Computed values

* Ti4CoZn3 [P4/mmm], (110) surface, 10.7 Å film: GGA-PBEsol D(E) averaged from about 0.2 eV below to about 0.2 eV above EF 0.898 states/eV per atom, spin polarisation in the vicinity of the Fermi level 3.13 %, highest spin magnetic moment among all atomic sites 0.868 μ_B
* Ag1 Zn2 Zr1 [Fm-3m], (1 1 0) facet, thickness t = 11.3 Å: LDA (VWN) D(E) averaged from about 0.2 eV below to about 0.2 eV above EF 0.579 states/eV per atom
* Ag1 Au1 Pd1 [C2], (1 0 0) facet, thickness t = 4.6 Å: BEEF-vdW D(E) averaged from about 0.2 eV below to about 0.2 eV above EF 0.418 states/eV per atom
* ThCd2 [P6/mmm], (10-11) surface, 13.3 Å film: mBEEF (remark: doubtful) D(E) averaged from about 0.2 eV below to about 0.2 eV above EF 0.803 states/eV per atom
* Mg3 Zn2 [Immm]: r2SCAN+D3(BJ) D(E) averaged from about 0.2 eV below to about 0.2 eV above EF 0.282 states/eV per atom
* C2 Nb2 Ti1 [C2/c]: GGA-PBEsol D(E) averaged from about 0.2 eV below to about 0.2 eV above EF 0.594 states/eV per atom, Hill shear modulus 107.7 GPa, isotropic Young's modulus in the Voigt–Reuss–Hill (VRH) scheme 277.0 GPa, Poisson's ratio (Hill) 0.285, longitudinal wave speed cL in a polycrystal 7.264 km/s, shear sound speed (polycrystalline) 3.981 km/s
* Cu1 Mg2 [Fddd], (0 1 0) facet, thickness t = 8.9 Å: r²SCAN D(E) averaged from about 0.2 eV below to about 0.2 eV above EF 0.382 states/eV per atom
* Co1 Pt2 [I41/amd], (1 1 0) facet, thickness t = 5.4 Å: GGA-PBEsol D(E) averaged from about 0.2 eV below to about 0.2 eV above EF 1.407 states/eV per atom, spin polarisation in the vicinity of the Fermi level -48.07 %, highest spin magnetic moment among all atomic sites 2.126 μ_B
* Ag1 Au1 In1 Y1 [F-43m], (1 1 0) facet, thickness t = 7.3 Å: r2SCAN+rVV10 D(E) averaged from about 0.2 eV below to about 0.2 eV above EF 0.599 states/eV per atom
* TiTe4, (110) film, about 14 Å thick, with Se for the outermost Te: DFT-LDA D(E) averaged from about 0.2 eV below to about 0.2 eV above EF 0.332 states/eV per atom
* TiSTe [P2/m], sheet, 2 layers: HSE06+D3(BJ) D(E) averaged from about 0.2 eV below to about 0.2 eV above EF 0.132 states/eV per atom
* IrAl6Si2 [P-62m]: GGA-PBEsol D(E) averaged from about 0.2 eV below to about 0.2 eV above EF 0.213 states/eV per atom